First-principles data

## the reaction Si3H8* → SiH3SiHSiH3* + H* on Si-terminated PtSi(011) (axes b < a < c) precovered with 3.8 CH2CHCH2 per nm², 1.58 nm² cell
r2SCAN+rVV10//rev-vdW-DF2 results
remark: the same calculation in rev-vdW-DF2 missed its lab check on clean surfaces' barriers
activation energy (E_a) relative to the adsorbed reactant state: 1.19 eV
reverse barrier referenced to the products adsorbed separately: 1.75 eV
TS energy vs. gas-phase reactant: 0.70 eV
E_TS(covered) − E_TS(clean), both relative to the gas phase: 1.13 eV

## 4H-SiC in P63mc, #186, Cl interstitial, 4H host, 1×10²⁰ defects per cm³ in charge state +1, scattering by free electrons and holes omitted
PBEsol (partly with r2SCAN force constants) + T-matrix and Boltzmann transport results
remark: the same calculation in r2SCAN missed its lab check on dopants that give free carriers; the defect's scattering is probably a little low
mean phonon scattering rate at 2 THz due solely to defect-induced IFC changes: 0.061 ns⁻¹
mean phonon scattering rate at 3 THz due solely to defect-induced IFC changes: 0.36 ns⁻¹
mean phonon scattering rate at 4 THz due solely to defect-induced IFC changes: 1.5 ns⁻¹
mean phonon scattering rate at 6 THz due solely to defect-induced IFC changes: 15 ns⁻¹
mean phonon scattering rate at 8 THz due solely to defect-induced IFC changes: 96 ns⁻¹
mean phonon scattering rate at 12 THz due solely to defect-induced IFC changes: 95 ns⁻¹